Simulation summary

wolframite-type nickel(II) molybdate, Pb_Ni defect, 1 of 4 replaced | PBEsol+DMFT (remark: not the ground state) | largest lasting moment of a d shell in the paramagnet 1.853 μB | largest instantaneous moment of a d shell 1.900 μB
PtAg3 (space group C2/m), (010) surface, 8.5 Å film | r2SCAN (remark: doubtful) | density of states within about 0.2 eV of the Fermi level 0.247 states/eV per atom
Nb3CoBi (space group P21/m) | PET-OMat-S (machine-learned potential) | shear modulus (Hill average) 49.52 GPa | Young's modulus (Hill average) 131.3 GPa | Poisson's ratio (Hill average) 0.326 | longitudinal speed of sound in a polycrystal 4.468 km/s | transverse speed of sound in a polycrystal 2.272 km/s | elastic Debye temperature 284.5 K
Mo2CSi (space group P-6m2), (11-20) slab, 7.4-Å-thick slab | r2SCAN | density of states within about 0.2 eV of the Fermi level 0.536 states/eV per atom
TiCo6Al5 (space group Cmmm) | r2SCAN+rVV10 | density of states within about 0.4 eV of the Fermi level 0.604 states/eV per atom
Ti2ZnAl3 (space group Cmmm), (100) slab, 7.7-Å-thick slab | vdW-DF3-opt1 | calculated band gap 0.0 eV
Sc6RhTe2 (space group P31m), Rh_Sc^0 defect (14-fold site), 27-atom simulation cell, with respect to the elemental phases | WC (remark: doubtful: it includes the strain energy of another functional's geometry) | formation energy 0.2 eV
RhSbS (space group P213), (001) surface, 6.0 Å film | LDA (remark: doubtful: it includes the strain energy of another functional's geometry) | surface energy 1.2 J/m2
ordered Ta0.25Nb1.75O3 (space group R3) | HSE06 | volume 13 Å³/atom
SnGe8Si3 (space group C2), Ga substituting for Ge (site 4 of 5), 1 in 24 | r2SCAN | lattice constant a 5.676 Å | lattice constant b 17.08 Å | lattice constant c 5.665 Å | mean distance from the doped site to its 4 nearest neighbours 2.449 Å | change in volume per atom 0.004 %
Al6P5As (space group C222), Ge substituting for Al (next to 4 P), 2.78% Ge | MS1 | calculated widest gap near the Fermi level 1.959 eV | calculated gap between filled and empty levels 0.000 eV
ordered GaTe0.5S0.5 (space group P2/m) | r2SCAN+D3(BJ) | volume 26 Å³/atom